Calculated properties

compound, symmetry, theory, density of states within about 0.4 eV of the Fermi level [states/eV per atom]
Hf₃Ni₂Si₃, "Cmcm, no. 63", DFT-LDA, 0.506